First-principles data

Formula; Symmetry; Method; Remark; Enthalpy of mixing ΔH_mix from the Immm end members Sr2CuO3 and Sr2CuS3 [meV/atom]
CuSr2S2O; Immm; GGA-PBEsol; doubtful: the cell and its end members may not have kept one structure; 57.56